Simulation summary

We ran Hartree-Fock on Mg₆Cd₉Bi₂Se₁₃ in P1 (close pair) (remark: doubtful: the reference from which the result counts may be unsound) and found that its E_int of the pair (< 0 for attraction) is -0.380 eV. We ran PET-OMat-S (machine-learned potential) on Zr₂Rh₂₅ in R3̄m (far pair) and found that its E_int of the pair (< 0 for attraction) is 0.087 eV.